Calculated properties

- monoclinic Fe₄OF₆ (C2/c, #15): r2SCAN+U formation energy -2.30 eV/atom
- orthorhombic MoY₂O₅ (Pnma, #62): r2SCAN+U magnetisation 0.26 T
- ScHfSnC (P63mc): r2SCAN meta-GGA formation energy -0.84 eV/atom
- hexagonal Ga₄Mg₇ (P6̄m2, #187): r2SCAN meta-GGA plasma frequency 5.34 eV, rms Fermi velocity 8.88 ×10⁵ m/s, resistivity times mean free path 17.0 ×10⁻¹⁶ Ω m², lowest plasma frequency 3.95 eV, highest plasma frequency 7.38 eV, resistivity times mean free path along best axis 10.4 ×10⁻¹⁶ Ω m²